DFT results

When Zr2NbCN2 [I4mm] (at the lattice parameters of HfZr2CN2) is calculated with optB88-vdW, the calculated band-gap energy is 0.0 eV.
We ran r2SCAN-L on rhombohedral lanthanum orthoferrite (-2% uniaxial strain parallel to [0001]) and found that its calculated band-gap energy is 0.0 eV.
We ran HSEsol on OsTiP [P-62m] and found that its calculated band-gap energy is 0.0 eV. Experimentally, it has a band gap of 0 eV (C22 (Fe2P type), a metal, no gap).
We ran LDA on Sc2InAlN4 [R-3m] (+2% uniaxial strain along [0001], other dimensions held) and found that its calculated band-gap energy is 1.3 eV.
When ordered BaS0.2Se0.8 [Immm] is calculated with r2SCAN, the calculated band-gap energy is 2.4 eV.
When zircon-type LuVO4 [I41/amd] is calculated with PBEsol+SOC, the calculated band-gap energy is 2.9 eV. Measurements on it find a band gap of 3.8 eV (single crystal).
We ran TASK on ZnCu2SiSeSTe2 [Cm] and found that its calculated band-gap energy is 1.0 eV.
We ran PBEsol+DMFT on Ni2PtFeB2 [Fmm2] and found that its calculated band-gap energy is 0.0 eV.
When ordered Pb2CdS1.5Se1.5 [C2/m] (+0.75% uniaxial strain parallel to [010]) is calculated with M06-HF, the calculated band-gap energy is 5.6 eV.
When Ga2InP3 [I-4m2] (biaxially strained by -2.4% in the (001) plane) is calculated with DD-RSH-CAM, the calculated band-gap energy is 1.9 eV.
We ran GW (G0W0@PBEsol) on KLaTi2O6 [Imm2] and found that its calculated band-gap energy is 3.6 eV.
We ran MS1 on wurtzite H4NF (at p = 9 GPa) and found that its calculated band-gap energy is 6.8 eV.
When marcasite-type osmium diphosphide is calculated with PBEsol, the calculated band-gap energy is 0.8 eV. In experiments on it, the optical gap is 1.2 eV (ceramic, 298 K, approximate, sintered sample, diffuse reflectance).
When Mn2Hg2CdO5 [R3m] (at the lattice parameters of CdHg2Zn2O5) is calculated with PBEsol+DMFT, the calculated band-gap energy is 0.0 eV.
We ran HSE06 on TiTa5CN5 [P3m1] and found that its calculated band-gap energy is 0.0 eV.
We ran HSE06 on ordered NaGaSTe0.5Se0.5 [Pm] (at the lattice parameters of In2Ga2S2TeSe) and found that its calculated band-gap energy is 1.6 eV.
When TiSn2Se6 [C2/m] is calculated with rev-vdW-DF2, the calculated band-gap energy is 0.0 eV.
When AlGa3N3As [Pm] is calculated with HISS+SOC (remark: doubtful), the calculated band-gap energy is 0.4 eV.
When InAcSrO4 [I4mm] is calculated with DD-RSH-CAM, the calculated band-gap energy is 5.3 eV.
We ran r2SCAN+rVV10 on VClBr3 [Pmn2_1] (at p = 1 GPa) and found that its calculated band-gap energy is 0.3 eV.
When 2H delafossite silver aluminum oxide ([11-20]–[0001] shear strain: +1.12%) is calculated with PBE0, the calculated band-gap energy is 3.6 eV. When unstrained AgAlO2 (orthorhombic β, Pna21) is measured, the band gap is 2.95 eV.
We ran HISS on VNbS5 [Pnma] (remark: doubtful) and found that its calculated band-gap energy is 0.3 eV.
When Al2ScN3 [I-4m2] (-1% uniaxial strain parallel to [001]) is calculated with DD-RSH-CAM, the calculated band-gap energy is 4.3 eV.
We ran HSE06 on Be4TeO7 [F-43m] and found that its calculated band-gap energy is 3.5 eV.
When Zr3TiIn2C2 [P3m1] is calculated with HSE06, the calculated band-gap energy is 0.0 eV.
When YLi2O6I [R-3] (at p = 12 GPa) is calculated with PBEsol, the calculated band-gap energy is 3.3 eV.
We ran HSE06 on In3Al2As3Bi2 [R3m] (on the lattice of In3Al2As3Sb2) and found that its calculated band-gap energy is 0.0 eV.
We ran HSE12+SOC on TiTeSe [Cm] and found that its calculated band-gap energy is 0.0 eV.
We ran HSE06 on CuPt3 [P4/mmm] (at the lattice parameters of Au3Cu) and found that its calculated band-gap energy is 0.0 eV.
When Ca2GeTe2F2 [P-4m2] is calculated with rSCAN, the calculated band-gap energy is 1.1 eV.
We ran HSE06 on Ni3Rh2 [Immm] (biaxially strained by -1.5% in the (100) plane) and found that its calculated band-gap energy is 0.0 eV.
We ran LDA on ordered MgSn0.5Ge0.5O3 [R3] and found that its calculated band-gap energy is 3.4 eV.